First-principles data

low-density amorphous InGaZnO₄ (4.75 g/cm³), O atom (bonded to 2 In and 1 Zn; to 2 In, 1 Ga and 1 Zn without the defect; 3.28 Å from the defect) at interstitial H (charge +1; as a hydroxyl; nearest metals In at 2.6 Å, In at 2.6 Å, Zn at 2.8 Å, In at 2.8 Å and Zn at 3.0 Å) by LAK on r2SCAN geometries (remark: such values missed their lab check; a learned potential made the glass) → ¹⁷O quadrupolar coupling constant C_Q 3.97 MHz